Calculations on O substituting for N (next to 6 Ti) in Hf2Ti3N5 [I4/mmm] (10% O) with PW91 yield a DOS within ~0.4 eV of E<sub>F</sub> of 0.383 states/eV per atom. With DFT-LDA, we obtain for Zr<sub>Mo</sub><sup>0</sup> in ZrMoN<sub>2</sub> [P-6m2, no. 187] (36-atom cell, chemical potentials of the pure elements) (remark: doubtful: it includes the strain energy of another functional's geometry) an E<sub>form</sub> of -3.04 eV. Calculations on Fe<sub>2</sub>Ni [P-3m1, no. 164] with GGA-PBEsol yield a V/N of 11.0 Å³/atom. With DFT-LDA, we obtain for v<sub>Zn</sub><sup>0</sup> in calcite-type zinc carbonate (40-atom cell, chemical potentials of the pure elements) (remark: doubtful: it includes the strain energy of another functional's geometry) an E<sub>form</sub> of 5.68 eV. With DFT-LDA, we obtain for a sheet of BiSbTe3 [Cm] (2 layers) an ionization potential (IP) of 4.87 eV. With DFT-LDA, we obtain for a neutral H interstitial in MgCdZnS3 [P3m1] (24-atom cell, from the pure elements) (remark: doubtful: it includes the strain energy of another functional's geometry) an E<sub>form</sub> of 1.61 eV. Calculations on a slab cut parallel to the (100) plane of RuCoSi<sub>2</sub> (roughly 9 angstroms thick) with DFT-LDA (remark: doubtful) yield a workfunction of 4.69 eV. With GGA-PBEsol, we obtain for C<sub>i</sub><sup>0</sup> in Nb<sub>2</sub>MoN<sub>3</sub> [Cmcm, no. 63] (simulation box of 36 atoms) a DOS within ~0.4 eV of E<sub>F</sub> of 0.318 states/eV per atom. Calculations on the (1 1 0) surface plane of calcium hexaboride [Pm-3m, no. 221] (11.7 Å slab) with GGA-PBEsol yield a workfunction of 5.13 eV. As measured, CaB6 (Pm-3m) has a work function of 2.86 eV (thermionic emission). Calculations on v<sub>Te</sub><sup>0</sup> in PtSeTe [P3m1, no. 156] (27-atom cell, chemical potentials of the pure elements) with PET-MAD-S 1.6 (machine-learned potential) (remark: doubtful: it includes the strain energy of another functional's geometry) yield an E<sub>form</sub> of 2.09 eV. Calculations on a sheet of CeZrO2S2 [R3m] (1 layer) with HSE06 hybrid DFT (remark: doubtful) yield an ionization potential (IP) of 7.96 eV. Calculations on v<sub>C</sub><sup>0</sup> (site 1 of 3) in germanium carbide [Imm2, no. 44] (Ge-rich environment, 30 atoms per supercell) with GGA-PBE yield an E<sub>form</sub> of 1.00 eV. With PBE+D3(BJ), we obtain for v<sub>Te</sub><sup>0</sup> in a sheet of ordered AlTe<sub>0.5</sub>Se<sub>0.5</sub> (simulation box of 36 atoms) (remark: doubtful) an ionization potential (IP) of 5.39 eV. With PET-OMat-S (machine-learned potential), we obtain for Te<sub>P</sub> in Al<sub>3</sub>PAs<sub>2</sub> [Imm2, no. 44] (substituted fraction x = 1/5) a ΔE<sub>sub</sub> of 0.92 eV. Calculations on Au<sub>Ni</sub> in rhombohedral nickel carbide (substituted fraction x = 1/24) with GGA-PBE yield a DOS within ~0.4 eV of E<sub>F</sub> of 0.565 states/eV per atom. With GGA-PBEsol, we obtain for the (110) surface of rock-salt SrSe [Fm-3m] (11.0 Å film) a surface formation energy of 0.80 J m⁻².